Sn6Ir4Sr [I-42m]; r2SCAN meta-GGA; crystal density: 10.84 g cm⁻³; decomposition energy ΔEd (compound minus competing phases): -42 meV/atom; cohesive energy (E_coh): 4.98 eV atom⁻¹; electronic density of states at the Fermi level N(EF): 0.19 per eV per atom
Pt15Co45N8 [P-3m1]; r2SCAN meta-GGA; crystal density: 12.28 g cm⁻³; decomposition energy ΔEd (compound minus competing phases): 89 meV/atom; cohesive energy (E_coh): 4.96 eV atom⁻¹; electronic density of states at the Fermi level N(EF): 0.74 per eV per atom
Pt6Y2K [P-3m1]; r2SCAN meta-GGA; crystal density: 13.42 g cm⁻³; decomposition energy ΔEd (compound minus competing phases): 21 meV/atom; cohesive energy (E_coh): 5.70 eV atom⁻¹; electronic density of states at the Fermi level N(EF): 0.60 per eV per atom
Ti2MnFe3Ge2 [P-4m2]; r2SCAN meta-GGA; crystal density: 8.05 g cm⁻³; decomposition energy ΔEd (compound minus competing phases): 171 meV/atom; cohesive energy (E_coh): 4.53 eV atom⁻¹; electronic density of states at the Fermi level N(EF): 0.50 per eV per atom
PbC2O6 [R-3]; r2SCAN meta-GGA; crystal density: 4.80 g cm⁻³; decomposition energy ΔEd (compound minus competing phases): 96 meV/atom; cohesive energy (E_coh): 5.09 eV atom⁻¹
CuW25Si49 [I4mm]; r2SCAN meta-GGA; crystal density: 9.96 g cm⁻³; cohesive energy (E_coh): 6.05 eV atom⁻¹; electronic density of states at the Fermi level N(EF): 0.191 per eV per atom
CsLaO2 [R-3m]; r2SCAN meta-GGA; crystal density: 5.94 g cm⁻³; decomposition energy ΔEd (compound minus competing phases): -70 meV/atom; cohesive energy (E_coh): 5.37 eV atom⁻¹
Sn2NaAs2 [R-3m]; r2SCAN+rVV10; crystal density: 5.35 g cm⁻³; cohesive energy (E_coh): 3.16 eV atom⁻¹; electronic density of states at the Fermi level N(EF): 0.305 per eV per atom
AlRhMg [Imm2]; DFT (PBEsol); crystal density: 5.55 g cm⁻³; decomposition energy ΔEd (compound minus competing phases): 133 meV/atom; electronic density of states at the Fermi level N(EF): 0.36 per eV per atom
Y2LaS4 [R-3m]; r2SCAN+rVV10; crystal density: 4.18 g cm⁻³; decomposition energy ΔEd (compound minus competing phases): 166 meV/atom; cohesive energy (E_coh): 5.92 eV atom⁻¹; electronic density of states at the Fermi level N(EF): 0.25 per eV per atom
Sc2GeS4 [Pnma]; r2SCAN meta-GGA; crystal density: 3.25 g cm⁻³; decomposition energy ΔEd (compound minus competing phases): 78 meV/atom; cohesive energy (E_coh): 4.97 eV atom⁻¹
AsO [P3m1]; r2SCAN meta-GGA; crystal density: 3.04 g cm⁻³; decomposition energy ΔEd (compound minus competing phases): 47 meV/atom; cohesive energy (E_coh): 3.86 eV atom⁻¹
Cr5Ga4Se12 [P2/m]; r2SCAN+rVV10; crystal density: 5.29 g cm⁻³; decomposition energy ΔEd (compound minus competing phases): 50 meV/atom; cohesive energy (E_coh): 3.74 eV atom⁻¹; electronic density of states at the Fermi level N(EF): 0.25 per eV per atom
Hf2Mg4C [P-3m1]; r2SCAN meta-GGA; crystal density: 5.49 g cm⁻³; decomposition energy ΔEd (compound minus competing phases): 3 meV/atom; cohesive energy (E_coh): 4.24 eV atom⁻¹; electronic density of states at the Fermi level N(EF): 0.38 per eV per atom
TiAuIn [F-43m]; r2SCAN meta-GGA; crystal density: 9.60 g cm⁻³; decomposition energy ΔEd (compound minus competing phases): 7 meV/atom; cohesive energy (E_coh): 3.87 eV atom⁻¹
CaMg3Ni2H8 [C2/c]; r2SCAN meta-GGA; crystal density: 2.76 g cm⁻³; decomposition energy ΔEd (compound minus competing phases): 37 meV/atom; cohesive energy (E_coh): 2.86 eV atom⁻¹
Tl4LiF5 [I4/m]; r2SCAN meta-GGA; crystal density: 8.38 g cm⁻³; decomposition energy ΔEd (compound minus competing phases): 11 meV/atom; cohesive energy (E_coh): 3.56 eV atom⁻¹
ScLaS2 [R-3m]; r2SCAN meta-GGA; crystal density: 4.83 g cm⁻³; decomposition energy ΔEd (compound minus competing phases): 43 meV/atom; cohesive energy (E_coh): 5.70 eV atom⁻¹; electronic density of states at the Fermi level N(EF): 0.46 per eV per atom
10H-SiC [P3m1]; r2SCAN+rVV10; crystal density: 3.23 g cm⁻³; decomposition energy ΔEd (compound minus competing phases): -321 meV/atom; cohesive energy (E_coh): 6.58 eV atom⁻¹; vs experiment: SiC (moissanite (hexagonal), P63mc): density 3.2 g/cm³; SiC (phase not stated): cohesive energy 1227 kJ/mol (0 K)
Ti3Si2 [P6322]; r2SCAN meta-GGA; crystal density: 4.36 g cm⁻³; decomposition energy ΔEd (compound minus competing phases): 53 meV/atom; cohesive energy (E_coh): 5.43 eV atom⁻¹; electronic density of states at the Fermi level N(EF): 0.60 per eV per atom
YSr24Si7O8 [Pm]; r2SCAN+rVV10; crystal density: 4.00 g cm⁻³; cohesive energy (E_coh): 4.10 eV atom⁻¹; electronic density of states at the Fermi level N(EF): 0.04 per eV per atom
FeNbAs [F-43m]; r2SCAN meta-GGA; crystal density: 8.18 g cm⁻³; decomposition energy ΔEd (compound minus competing phases): 79 meV/atom; cohesive energy (E_coh): 5.10 eV atom⁻¹
Ta36N36H [Pm], NM calculation; r2SCAN meta-GGA; crystal density: 14.56 g cm⁻³; cohesive energy (E_coh): 7.61 eV atom⁻¹; electronic density of states at the Fermi level N(EF): 0.128 per eV per atom
V11HfO30 [Pm]; r2SCAN+U; crystal density: 3.76 g cm⁻³; decomposition energy ΔEd (compound minus competing phases): 65 meV/atom